Calculated properties

KAc2NbO6 (C2/m, No. 12); r²SCAN shifted to the HSE06 gap; direct absorption onset at α = 1 μm⁻¹: 5.41 eV; calculated absorption onset energy minus bandgap: 0.22 eV; direct absorption onset at α = 10 μm⁻¹: 5.66 eV; direct-transition absorption coefficient α(589 nm): 0.00 per μm; ideal solar cell efficiency for a 0.5 μm thick absorber with direct absorption only: 0.0 %
C12H12NO2P (P21); r²SCAN+rVV10 shifted to the HSE06 gap; direct absorption onset at α = 1 μm⁻¹: 4.94 eV; calculated absorption onset energy minus bandgap: 0.02 eV; direct absorption onset at α = 10 μm⁻¹: 5.30 eV; direct-transition absorption coefficient α(589 nm): 0.00 per μm; ideal solar cell efficiency for a 0.5 μm thick absorber with direct absorption only: 0.0 %
C4H5O4NS (P-1, No. 2); r²SCAN+rVV10 shifted to the HSE06 gap; direct absorption onset at α = 1 μm⁻¹: 4.86 eV; calculated absorption onset energy minus bandgap: 0.06 eV; direct absorption onset at α = 10 μm⁻¹: 4.87 eV; direct-transition absorption coefficient α(589 nm): 0.00 per μm; ideal solar cell efficiency for a 0.5 μm thick absorber with direct absorption only: 0.0 %
CoTeO3 (Pnma, No. 62); r²SCAN+U shifted to the HSE06 gap; direct absorption onset at α = 1 μm⁻¹: 4.16 eV; calculated absorption onset energy minus bandgap: 0.29 eV; direct absorption onset at α = 10 μm⁻¹: 4.83 eV; direct-transition absorption coefficient α(589 nm): 0.00 per μm; ideal solar cell efficiency for a 0.5 μm thick absorber with direct absorption only: 0.0 %
Th(SeO3)2 (P2_1/c, No. 14); r²SCAN shifted to the HSE06 gap; direct absorption onset at α = 1 μm⁻¹: 5.80 eV; calculated absorption onset energy minus bandgap: 0.23 eV; direct absorption onset at α = 10 μm⁻¹: 6.23 eV; direct-transition absorption coefficient α(589 nm): 0.00 per μm; ideal solar cell efficiency for a 0.5 μm thick absorber with direct absorption only: 0.0 %
RbH3P2O6 (P-1, No. 2); r²SCAN shifted to the HSE06 gap; direct absorption onset at α = 1 μm⁻¹: 7.44 eV; calculated absorption onset energy minus bandgap: 0.10 eV; direct absorption onset at α = 10 μm⁻¹: 7.80 eV; direct-transition absorption coefficient α(589 nm): 0.00 per μm; ideal solar cell efficiency for a 0.5 μm thick absorber with direct absorption only: 0.0 %
C10H8Cl2N2O2 (Cc, No. 9); r²SCAN+rVV10 shifted to the HSE06 gap; direct absorption onset at α = 1 μm⁻¹: 4.48 eV; calculated absorption onset energy minus bandgap: 0.10 eV; direct absorption onset at α = 10 μm⁻¹: 4.65 eV; direct-transition absorption coefficient α(589 nm): 0.00 per μm; ideal solar cell efficiency for a 0.5 μm thick absorber with direct absorption only: 0.0 %
Cs2AgNdI6 (P-3m1, No. 164); r²SCAN+rVV10 shifted to the HSE06 gap (remark: 4f levels left out); direct absorption onset at α = 1 μm⁻¹: 3.32 eV; calculated absorption onset energy minus bandgap: 0.06 eV; direct absorption onset at α = 10 μm⁻¹: 3.57 eV; direct-transition absorption coefficient α(589 nm): 0.00 per μm; ideal solar cell efficiency for a 0.5 μm thick absorber with direct absorption only: 2.1 %
SnP2O3Cl8 (P-1, No. 2); r²SCAN+rVV10 shifted to the HSE06 gap; direct absorption onset at α = 1 μm⁻¹: 4.87 eV; calculated absorption onset energy minus bandgap: 0.13 eV; direct absorption onset at α = 10 μm⁻¹: 5.65 eV; direct-transition absorption coefficient α(589 nm): 0.00 per μm; ideal solar cell efficiency for a 0.5 μm thick absorber with direct absorption only: 0.0 %
Ca2Ga2SiO6(OH)2 (I-42m, No. 121); r²SCAN shifted to the HSE06 gap; direct absorption onset at α = 1 μm⁻¹: 5.84 eV; calculated absorption onset energy minus bandgap: 0.30 eV; direct absorption onset at α = 10 μm⁻¹: 6.76 eV; direct-transition absorption coefficient α(589 nm): 0.00 per μm; ideal solar cell efficiency for a 0.5 μm thick absorber with direct absorption only: 0.0 %
Tl2ZrI2Cl4 (C2/m, No. 12); r²SCAN+rVV10 shifted to the HSE06 gap; direct absorption onset at α = 1 μm⁻¹: 3.43 eV; calculated absorption onset energy minus bandgap: 0.20 eV; direct absorption onset at α = 10 μm⁻¹: 3.55 eV; direct-transition absorption coefficient α(589 nm): 0.00 per μm; ideal solar cell efficiency for a 0.5 μm thick absorber with direct absorption only: 1.5 %
SrV(BO3)2 (P-1, No. 2); r²SCAN+U shifted to the HSE06 gap; direct absorption onset at α = 1 μm⁻¹: 3.17 eV; calculated absorption onset energy minus bandgap: 0.24 eV; direct absorption onset at α = 10 μm⁻¹: 4.31 eV; direct-transition absorption coefficient α(589 nm): 0.00 per μm; ideal solar cell efficiency for a 0.5 μm thick absorber with direct absorption only: 1.1 %